Simulation summary

Q: What does DFT (r2SCAN) give for ScHf2Co intermetallic in Cmcm?
A: The nearest-neighbour Hf–Co distance is 2.52 Å and the nearest-neighbour Sc–Co distance is 2.66 Å.

Q: What does DFT (r2SCAN) give for Ba3Ir4Sn16 intermetallic in I4/mmm?
A: The nearest-neighbour Ir–Sn distance is 2.67 Å, the shortest Sn–Sn bond length is 2.76 Å and the nearest-neighbour Ba–Sn distance is 3.80 Å.